{"formula": "clean Mo(110) surface", "case": "MoCl5 adsorbed on a full inhibitor layer of (dimethylamino)dimethyl(3,3,3-trifluoropropyl)silane (bound by SiMe2(C2H4CF3)(NMe2) → SiC7H15NF3* + ½ H2; 2.0 per nm²), 1.54 nm² surface unit cell", "xc": "r2SCAN+rVV10", "remark": "the adsorbed precursor is ionized, so this holds only at about one per cell", "d(Cl_mol···H_inh), shortest [angstrom]": 2.56, "vertical position of the precursor's Mo atom relative to the topmost non-hydrogen atom of the unperturbed layer, positive above [angstrom]": -0.5, "q_Bader of the adsorbed molecule [e]": -0.87}
{"formula": "OH-terminated amorphous InGaZnO4 (6.9 OH nm⁻²)", "case": "reaction RuCp2 → Ru(C5H5)* + C5H5* (RuCp2 = bis(cyclopentadienyl)ruthenium), 1.16 nm² surface unit cell, gas-phase pressure of 10 Pa", "xc": "transition-state theory on rev-vdW-DF2//r2SCAN+rVV10", "remark": "this method missed its lab check on sticking probabilities; one patch of a glass that a learned potential made; other bonds change too; the saddle may be that of another motion; the slab has a lower form; with estimated vibrations", "decadic logarithm of the rate coefficient in s⁻¹ for reaction out of the adsorbed state at 250 °C": -12.6}
{"formula": "clean Cu(111) surface", "case": "tricarbonyl(trimethylenemethane)ruthenium adsorbed on a full inhibitor layer of 1-hexene (bound by BuCHCH2 → C6H11* + ½ H2; 2.7 per nm²), less one molecule per cell,, 1.48 nm² surface unit cell", "xc": "transition-state theory on r2SCAN+rVV10", "remark": "not checked against measurements; the inhibitors move aside, over an unknown barrier; with estimated vibrations", "activation energy for molecular desorption from the Arrhenius equation at 250 °C [eV]": 1.08, "log10 of the pre-exponential factor for molecular desorption in s⁻¹ at 250 °C": 18.1, "log10(k_des/s⁻¹) for molecular desorption at 150 °C": 5.2, "log10(k_des/s⁻¹) for molecular desorption at 250 °C": 7.7, "log10(k_des/s⁻¹) for molecular desorption at 350 °C": 9.3}
{"formula": "OH-terminated amorphous HfO2 (6.7 OH nm⁻²)", "case": "(cyclopentadienyl)trimethoxohafnium adsorbed on a full inhibitor layer of acetylacetone (enol) (bound by Hacac + OH* → C5H7O2* + H2O; 3.3 per nm²), less one molecule per cell,, 1.19 nm² surface unit cell", "xc": "HSE06-D3(BJ)//r2SCAN+rVV10", "remark": "not checked against measurements; one patch of a glass that a learned potential made", "energy of molecular adsorption, with negative values meaning bound [eV]": -0.95}
{"formula": "bare W(110)", "case": "reaction HfCl4 → HfCl3* + Cl* at a full inhibitor layer of phenylphosphonic acid (bound by PhPO3H2 → PC6H6O3* + ½ H2; 2.0 per nm²), 1.48 nm² cell, gas at 10 Pa", "xc": "transition-state theory on rev-vdW-DF2//r2SCAN+rVV10", "remark": "not checked against measurements; the product can fall back, so it assumes a further step that takes 1 s; with estimated vibrations", "log10 of the net rate per site in s⁻¹ at 150 °C, ignoring competing reactions": -4.1, "log10 of the net rate per site in s⁻¹ at 250 °C, ignoring competing reactions": -6.0, "log10 of the net rate per site in s⁻¹ at 350 °C, ignoring competing reactions": -7.2}
{"formula": "OH-terminated amorphous SiO2 (4.1 OH nm⁻²)", "case": "Si(NCO)4 adsorbed on a full inhibitor layer of (dimethylamino)trimethylsilane (bound by SiMe3(NMe2) + H* → SiC3H9* + C2H7N; 2.8 per nm²), less one molecule per cell,, 1.45 nm² surface unit cell, gas-phase pressure of 10 Pa", "xc": "transition-state theory on optB88-vdW//r2SCAN+rVV10", "remark": "not checked against measurements; one patch of a glass that a learned potential made; the slab has a lower form; with estimated vibrations", "base-10 logarithm of the equilibrium fractional coverage of the intact adsorbate at 250 °C, without reactions": -4.1}
{"formula": "clean Ru(0001) surface", "case": "reaction Ru(tmm)(CO)3 → Ru(tmm)(CO)2* + CO* (Ru(tmm)(CO)3 = tricarbonyl(trimethylenemethane)ruthenium) at a full inhibitor layer of 1-hexene (bound by BuCHCH2 → C6H11* + ½ H2; 4.4 per nm²), less one molecule per cell,, 1.57 nm² surface unit cell", "xc": "r2SCAN+rVV10", "remark": "other bonds change too; the inhibitors move aside, over an unknown barrier", "shorter reacting Ru–C bond distance at the saddle point [angstrom]": 2.06, "transition-state Ru-C distance of the reacting pairs, longer of the two [angstrom]": 3.02, "d(Ru–Ru) of the reacting atoms at the TS [angstrom]": 2.94}
{"formula": "amorphous WO3 with 4.1 OH per nm² (a model of tungsten's native oxide)", "case": "HfCl4 adsorbed on a full inhibitor layer of 3-hexyne (bound by hexyne + H* → C6H11*; 2.7 per nm²), less one molecule per cell,, 1.46 nm² cell", "xc": "transition-state theory on HSE06-D3(BJ)//r2SCAN+rVV10", "remark": "not checked against measurements; one patch of a glass that a learned potential made; the adsorbed precursor has a lower state, perhaps behind a barrier; with estimated vibrations", "activation energy for molecular desorption from the Arrhenius equation at 250 °C [eV]": 0.85, "log10(k_des/s⁻¹) for molecular desorption at 150 °C": 6.4, "log10(k_des/s⁻¹) for molecular desorption at 250 °C": 8.4, "log10(k_des/s⁻¹) for molecular desorption at 350 °C": 9.7}
{"formula": "bare TiN(100)", "case": "reaction Ru(acac)2(CO)2 → C12H13O6Ru* + H* (by C-H scission, with the H going to the surface's N; Ru(acac)2(CO)2 = bis(acetylacetonato)dicarbonylruthenium) at a full inhibitor layer of aniline (bound by aniline → C6H6N* + ½ H2; 4.5 per nm²), less one molecule per cell,, 1.78 nm² cell", "xc": "optB88-vdW//r2SCAN+rVV10", "remark": "not checked against measurements; an unconfirmed saddle", "transition-state energy relative to the separated reactants [eV]": 1.01, "activation energy from the adsorbed state [eV]": 2.06, "shift of the transition-state energy by the inhibitor, inhibited less uninhibited surface, each at its best site [eV]": 2.90}
{"formula": "a-Al2O3 (F coverage: 7.2 nm⁻²)", "case": "tricarbonyl(trimethylenemethane)ruthenium adsorbed on a full inhibitor layer of aniline (bound by aniline → aniline*; 0.9 per nm²), 1.11 nm² surface unit cell", "xc": "r2SCAN+rVV10", "remark": "one patch of a glass that a learned potential made; the slab has a lower form", "minimum interatomic distance between O of the adsorbed molecule and Al of the substrate surface [angstrom]": 2.55, "vertical position of the precursor's Ru atom relative to the topmost non-hydrogen atom of the unperturbed layer, positive above [angstrom]": 0.7, "q_Bader of the adsorbed molecule [e]": 0.00}
{"formula": "pristine cubic TaN(100), distorted", "case": "HfCl4 adsorbed on a full inhibitor layer of butylphosphonic acid (bound by BuPO3H2 → PC4H10O3* + ½ H2; 5.2 per nm²), 1.54 nm² surface unit cell", "xc": "r2SCAN+rVV10", "remark": "includes a change in the slab's buckling; the ideal slab's distortion is peculiar to this cell", "d(Hf_mol···H_inh), shortest [angstrom]": 3.21, "vertical position of the precursor's Hf atom relative to the topmost non-hydrogen atom of the unperturbed layer, positive above [angstrom]": 1.6, "q_Bader of the adsorbed molecule [e]": -0.09}
{"formula": "disordered RuO2 layer on Ru(0001), with 3.8 OH per nm² (a model of ruthenium's native oxide), carrying the product of O-H* + MoOCl4 → O-MoOCl3* + HCl", "case": "H2 adsorbed, 1.57 nm² surface unit cell", "xc": "optB88-vdW//r2SCAN+rVV10", "remark": "not checked against measurements; its electronic state is in doubt; one patch of a glass that a learned potential made", "energy of molecular adsorption, with negative values meaning bound [eV]": -0.11}